Calculated properties

HSE06 ΔSCF on r²SCAN geometries gives an In atom (with a share of the trapped electrons; neighbours O at 2.14, 2.15, 2.19 and 2.43 Å; nearest metal Zn at 2.61 Å; 1.64 Å from the defect) at an O vacancy (charge 0; the missing O was bonded to 1 In and 3 Zn; nearest metals Zn at 1.6 Å, In at 1.6 Å, Zn at 2.2 Å, Zn at 2.8 Å and In at 3.3 Å) in non-crystalline In-Zn oxide of metal composition In:Zn = 1:2 (remark: not checked against measurements; a learned potential made the glass; it may ionize in a larger cell) an In 3d BE shift vs. mean In BE of the defect-free film of -0.46 eV.
transition-state theory with Eckart tunneling on PBE0-D3(BJ)//ωB97X-D3(BJ) predicts that the homogeneous gas reaction in which TaBr5 and SiH2I2 swap ligands to yield TaBr4I and SiH2BrI (remark: not checked against measurements) has a log10 k at 100 °C (high-pressure limit, k in cm³ molecule⁻¹ s⁻¹) of -23.7, a log10 k at 200 °C (high-pressure limit, k in cm³ molecule⁻¹ s⁻¹) of -22.0, a log10 k at 300 °C (high-pressure limit, k in cm³ molecule⁻¹ s⁻¹) of -20.9 and a log10 k at 400 °C (high-pressure limit, k in cm³ molecule⁻¹ s⁻¹) of -20.2.
rev-vdW-DF2 predicts that gaseous Yb2(C5H5)4(NH2)2 (from the crystal with space group I222) has a dipole moment of 0.01 D, a harmonic frequency of the softest vibrational mode of 26 1/cm, a mean bond length ⟨d(Yb–C)⟩ of 2.613 Å, a mean bond length ⟨d(Yb–N)⟩ of 2.313 Å and a mean ligand-bridged Yb–Yb distance of 3.504 Å.
RPBE//rev-vdW-DF2 gives cyclo[CH2CH2CH2CH2CH2CH2](ads) on Pt(111) (remark: the same calculation in rev-vdW-DF2 missed its lab check) an E_ads (negative if bound) of 0.33 eV and an energy of formation from CH4(g) and H2(g) of 5.05 eV.
PBEsol on HSE06 geometries gives Hf on Al's site next to Hf on Al's site in theta-Al2O3 (C2/m) (charge +1, spin 1/2, on the Al site with 6 O at a mean 1.93 Å and the Al site with 6 O at a mean 1.93 Å, about Cs symmetry, nucleus: O with 2 Al at 1.79 to 1.94 Å and 2 Hf at 2.15 to 2.16 Å, 2.15 Å from the atom with the most spin) an isotropic ¹⁷O HFCC of 3.00 MHz, an electron–nuclear dipolar coupling constant T for ¹⁷O (A∥ = A_iso + 2T) of -3.98 MHz, a ¹⁷O quadrupole coupling constant of -1.65 MHz and a Voronoi spin population of the atom of 0.068 electrons.
r²SCAN-D4//ωB97X-D3(BJ) predicts that the reactant adduct in the vapor-phase ligand-exchange step SnH(CH3)3 + AlH3 → SnH2(CH3)2 + AlH2(CH3) (S = 0) (remark: not checked against measurements) has an enthalpy change from the free reactants at 298 K of -53.5 kJ mol⁻¹.
HISS gives a three-coordinated Si dangling-bond site (all three neighbours O) near the interface of SiO2 on a Si(001) substrate, interface model 2 (2.6 Å into the amorphous SiO2 from interface 1, total charge 0, reaction: Si• + H2O → Si-OH + H) (remark: one path at one site in one model; the bonds that change differ from those named; the products have a lower arrangement; not checked against measurements) an E_TS − E_FS of 1.22 eV.
HSE06 on r²SCAN geometries predicts that an O atom (bonded to 1 In and 2 Zn; 2.84 Å from the defect) at interstitial H (charge +1; as a hydroxyl; nearest metals Ga at 2.4 Å, Zn at 2.6 Å, In at 2.7 Å, Ga at 3.2 Å and Zn at 3.3 Å) in amorphous InGaZnO4 of low density (4.75 g/cm³) (remark: such values missed their lab check; a learned potential made the glass; includes a lasting rearrangement of the glass) has a ¹⁷O quadrupolar coupling constant C_Q of 4.38 MHz.
r²SCAN+rVV10//rev-vdW-DF2 gives *BHI2 → *BHI + *I over Mo(110) (remark: not checked against measurements) a ΔE_rxn (species adsorbed separately) of -3.55 eV.
r²SCAN+rVV10 predicts that the band of the bend of CH bonded to two C and Pt (mixed with the C-C stretch of CH bonded to two C and Pt; the 3rd highest in wavenumber of 5 such; 3 modes per cell) at the reacting site after the step Pt(MeCp)Me3 → C9H15Pt* + H* (Pt(MeCp)Me3 dissociates at a C-H bond of the ring's methyl) on Ru(0001), with a quarter layer of O in hcp hollows (2×2) (1.0 nm² cell) (remark: such values missed their lab check in r2SCAN+rVV10; the product may have lower forms) has a harmonic frequency ω of the band's lowest-frequency mode of 1049 1/cm and a maximum harmonic wavenumber among the band's modes of 1068 1/cm.
binary-encounter-Bethe (BEB) theory on G0W0 levels//ωB97X-D3(BJ) predicts that gaseous Pt(OAc) (name: (acetato)platinum) (remark: not checked against measurements) has a total electron ionization cross section at 10 eV of 0.398 Å², a total electron ionization cross section at 12 eV of 1.43 Å², a total electron ionization cross section at 15 eV of 3.34 Å², a total electron ionization cross section at 20 eV of 6.67 Å², a total electron ionization cross section at 30 eV of 11.3 Å² and a total electron ionization cross section at 50 eV of 15.1 Å².
r²SCAN+rVV10//rev-vdW-DF2 predicts that the reaction C2H5* → CH3* + CH2* on Al/Cu-terminated η2-CuAl(001) (axes b < c < a) (remark: not checked against measurements) has a ΔE_rxn (species adsorbed separately) of 0.14 eV.
HSE06 on r²SCAN geometries predicts that an H atom (neighbours Ga at 1.66 Å (which has 3 O), Ga at 1.73 Å (3 O); nearest O at 2.72 and 2.73 Å) at an O vacancy holding one H (charge +1; as H on metal; the missing O was bonded to 3 Ga; nearest metals Ga at 1.6 Å, Ga at 1.9 Å, Ga at 3.0 Å, Ga at 3.2 Å and Ga at 3.6 Å) in non-crystalline Ga-Zn oxide of metal composition Ga:Zn = 5:1 (remark: such values missed their lab check, which had only other elements; a learned potential made the glass; includes a lasting rearrangement of the glass) has a ²H quadrupole coupling constant C_Q of 0.100 MHz and an EFG tensor asymmetry of 0.11.
HISS predicts that a single O vacancy in the near-interface region of an amorphous SiO2/(-201)-oriented β-Ga2O3 structure (5.1 Å into the amorphous SiO2 from interface 1, total charge 0, reaction: Si-Si + H2 → Si-H + H-Si) (remark: one path at one site in one model; the reactants have a lower arrangement; not checked against measurements) has a forward barrier height of 1.96 eV and a reaction energy ΔE_r (E_FS − E_IS) of -0.91 eV.
DD-PBE0 on HSE06 geometries gives B on the N site next to B-site Mg in h-boron nitride (No. 194) (at the measured lattice, charge 0, spin 1/2, about C1 symmetry, nucleus: Mg with 3 N at 1.92 to 2.15 Å, part of the defect, 2.28 Å from the atom with the most spin) (remark: the isotropic part lacks core polarization) an isotropic hyperfine constant a(²⁵Mg) of -18.4 MHz and an anisotropic ²⁵Mg hyperfine coupling constant b (A∥ = a + 2b) of -1.85 MHz.
r²SCAN predicts that an O atom (bonded to 1 In, 2 Ga and 1 Zn; 2.41 Å from the defect) at an O vacancy holding two H (charge 0; as two H on metals; the missing O was bonded to 1 In and 2 Ga; nearest metals Ga at 1.8 Å, In at 2.2 Å, Ga at 2.4 Å, Ga at 3.4 Å and Ga at 3.8 Å) in amorphous mixed oxide of indium, gallium and zinc in the atomic proportions 2:3:1 (remark: such values missed their lab check; a learned potential made the glass) has a ¹⁷O quadrupolar coupling constant C_Q of -1.88 MHz and an EFG tensor asymmetry of 0.62.
DD-PBE0 on HSE06 geometries gives Ga-site Ca next to O-site Cl in β-gallia (No. 12) (q = +1, S = 1/2, O site (3 Ga neighbors, d_avg = 1.91 Å) and Ga site (6 O neighbors, d_avg = 2.00 Å), point group ~C1) a summed spin population Σρ(Ca) of 0.00 electrons, a summed spin population Σρ(Cl) of 0.00 electrons, a summed spin population Σρ(Ga) of -0.01 electrons and a summed spin population Σρ(O) of 1.02 electrons.
r²SCAN ΔSCF on r²SCAN+rVV10 geometries predicts that a C atom (in C2H5; bonded to 3 H and C, and to Al of the surface) of reacted ZnEt2 (split into C2H5Zn (on F) and C2H5 (on Al)) on (0001)-oriented AlN with three-quarters of a monolayer of fluorine atoms, referenced to the topmost aluminum layer (surface concentration Γ = 1.00 nm⁻²) (remark: not checked against measurements; the slab has an unscreened polarization field; other products may be lower) has a ΔBE(C 1s) relative to the C bonded to 3 H and C in gaseous diethylzinc of 0.46 eV, an initial-state part of the C 1s shift (relative to C bonded to 3 H and C in gaseous ZnEt2) of 2.01 eV and a final-state contribution to the C 1s core-level binding-energy shift relative to C bonded to 3 H and C in gas-phase ZnEt2 of -1.55 eV.
r²SCAN gives an O atom (bonded to 1 In, 1 Ga and 2 Zn; 2.51 Å from the defect) at an O vacancy (charge +2; the missing O was bonded to 2 Ga and 1 Zn; nearest metals Ga at 1.9 Å, Zn at 2.1 Å, Ga at 2.6 Å, Ga at 3.2 Å and Zn at 3.3 Å) in amorphous In-Ga-Zn oxide (In:Ga:Zn = 1:3:2) (remark: such values missed their lab check; a learned potential made the glass) a ¹⁷O quadrupolar coupling constant C_Q of -2.21 MHz and an EFG tensor asymmetry of 0.41.
HSE06 predicts that a Ga vacancy with added 2 H near the interface of Al2O3 on As-terminated In0.5Ga0.5As(001) (5.4 Å into the In0.5Ga0.5As from interface 1, the upper As-terminated (001) face of In0.5Ga0.5As against Al2O3) (remark: one site in one model; a metastable level; this method missed its lab check) has an energy of the +1/0 transition level relative to the valence-band edge of In0.5Ga0.5As of 0.06 eV and an energy of the 0/-1 transition level relative to the valence-band edge of In0.5Ga0.5As of 0.00 eV.
r²SCAN gives cleavage on the (10-11) plane of hafnium (No. 194) (cleaved between atomic layers spaced 2.02 Å apart) (remark: r2SCAN probably overstates the clean faces' magnetism) a normal traction T_n at rigid opening δ = 0.15 Å of 9.38 GPa, a normal traction T_n at rigid opening δ = 0.3 Å of 15.2 GPa, a normal traction T_n at rigid opening δ = 0.45 Å of 17.8 GPa, a normal traction T_n at rigid opening δ = 0.6 Å of 18.3 GPa, a normal traction T_n at rigid opening δ = 0.8 Å of 18.2 GPa and a normal traction T_n at rigid opening δ = 1.05 Å of 17.8 GPa.
r²SCAN predicts that trivalent Si center back-bonded to two Si atoms and one O atom near the Si(001)/HfSiO4 interface (0.6 Å into the Si from interface 2, the lower (001) face of Si against HfSiO4, total charge 0, reaction: Si• + H2 → Si-H + H) (remark: one path at one site in one model; the same calculation in HSE06 missed its lab check) has a ΔE of reaction, isolated reactants to isolated products of 1.16 eV.
PBEsol ΔSCF on r²SCAN+rVV10 geometries gives an S atom (bonded to 2 H, and to Ta of the surface) of intact adsorbed H2S on adsorbate-free cubic-phase TaN(100) with structural distortion (surface concentration Γ = 0.65 nm⁻²) (remark: its lab check passed, but had no case like this; the thin slab distorts; the surface is metastable, as it has a lower form; the slab is probably too thin, so it may be 0.4 eV off; at best metastable, as a reacted form is lower) a S 2p3/2 binding energy (referenced to the Fermi level, calibrated to one measured line) of 164.41 eV.
harmonic transition-state theory on rev-vdW-DF2 predicts that the reaction Ti(CH3CH(CH3)O)2* → Ti(CH3CH(CH3)O)* + CH3CH(CH3)O* on Si/Ti-terminated Ti5Si3(0001) (remark: this method missed its lab check on barriers; the program warned about an electronic state; the saddle has no imaginary mode on a rigid slab) has a log10 k_f(200 °C) in s⁻¹ of 5.4, a log10 k_f(300 °C) in s⁻¹ of 6.7, a log10 k_f(400 °C) in s⁻¹ of 7.5 and a log10 k_b (s⁻¹ per site, unit coverages) at 300 °C of 2.3.
r²SCAN gives Hf-site Ca next to Hf-site Ti in m-hafnium dioxide (charge state -2) a Bader charge on a single O atom at 0.8 Å from the defect centre of -1.17 e, a Bader charge on a single O atom at 2.3 Å from the defect centre of -1.26 e, a Bader charge on a single O atom at 2.4 Å from the defect centre of -1.25 e, a Bader charge on a single O atom at 2.5 Å from the defect centre of -1.35 e, a q_Bader(O) for one atom 3.0 Å from the defect center (lower of 2 distinct values at this distance) of -1.34 e and a Bader charge of one O atom 3.0 Å from the defect center (higher value of the 2 types at that distance) of -1.28 e.
LDA gives wurtzite AlN with 16.7% Mg and 16.7% Zr on the cation sublattice ((0001) layer, -2% biaxial strain, one quasi-random Al32Mg8Zr8N48 structure, lowest polarization-inversion path found with no constraint on the path, 48 formula units) (remark: not checked against measurements) a ferroelectric switching barrier of 72.9 meV per formula unit.
LAK on r²SCAN geometries predicts that an In atom (neighbours O at 2.15, 2.19, 2.20, 2.24 and 2.28 Å; H at 1.91 Å; nearest metal Zn at 3.14 Å; 1.91 Å from the defect) at an O vacancy holding two H (charge +2; as one H on metal and a hydroxyl; the missing O was bonded to 3 In; nearest metals In at 1.9 Å, In at 2.3 Å, In at 2.7 Å, Zn at 3.3 Å and Zn at 3.4 Å) in non-crystalline In-Zn oxide of metal composition In:Zn = 1:1 (remark: such values missed their lab check, which had only other elements; a learned potential made the glass; includes a lasting rearrangement of the glass; the sign means little, as η is near 1) has a QCC C_Q for In-115 of -131 MHz and an EFG tensor asymmetry of 0.95.
HSE06 predicts that Si-site B next to an interstitial K atom in low quartz (silicon dioxide) (charge +1, spin 1/2, about C1 symmetry, nucleus: Si with 4 O at 1.60 to 1.62 Å, 3.78 Å from the atom with the most spin) (remark: the isotropic part lacks core polarization) has a ²⁹Si HFC A_xx (principal value of smallest magnitude) of 1.73 MHz, a median-magnitude eigenvalue of A(²⁹Si) of 2.68 MHz and a ²⁹Si principal hyperfine coupling constant of largest magnitude of 2.95 MHz.
ωB97M-V//r²SCAN+rVV10 predicts that the etch step *Ti + *OH + HF(g) + NH3(g) → *Ti-F + H2O(g) + NH3(g) (HF turning OH into H2O, with NH3 as the proton's relay, with its F going to Ti) on hydroxylated tetragonal SrTiO3(001), SrO-ended, with 3.3 OH that bridge two Sr and 3.3 lattice OH per nm² (1.21 nm² cell) (remark: not checked against measurements; a higher saddle may lie on the way; the saddle covers only a later part of the step; the saddle covers only part of the step; the surface is metastable, as it has a lower form) has a reverse barrier height referenced to the adsorbed products of 0.14 eV.
RPBE+D4 predicts that the Rh(111)/double-layer graphene coincidence interface containing Ni (a single solute atom per 0.81 nm², 13:16 in-plane cell ratio, misoriented by 13.9°, graphene strained -1.6%/-1.6%) (remark: not checked against measurements; an idealized interface, with no sites tried inside the graphene; its dispersion energy is unsure; its electronic state is unsure) has an impurity segregation energy from substitutional solution in bulk rhodium, energetically most favourable site (negative if bound) of -0.06 eV.
r²SCAN+rVV10 predicts that a bilayer of GaSe-type GaInS2 (S-Ga-In-S from the bottom) on GaSe-type GaInS2 (S-In-Ga-S from the bottom) sliding from AbbA BccB to AbbA CaaC stacking (sites lettered from the bottom, anions in capitals) (remark: not checked against measurements) has a lattice constant (fixed at the monolayer value) of 3.709 Å, a magnitude of the electrostatic potential step across a lone GaSe-type GaInS2 layer on this lattice of 0.405 V, a change in the potential step ΔV = V(vacuum above) − V(vacuum below) of 0.5 mV, a switchable P_2D (half the absolute change in vertical dipole per area) of 0.002 pC/m, an interlayer binding energy per unit area of 15.14 meV Å⁻² and a sliding energy barrier of 17.04 meV per unit cell.
PBEsol on r²SCAN geometries gives an extra B atom in amorphous TiB2 (relaxed from the largest voids, mean over sites) (remark: not checked against measurements; a learned potential made the glass; the glass settled further at some sites) a solution energy referenced to bulk B of -0.47 eV.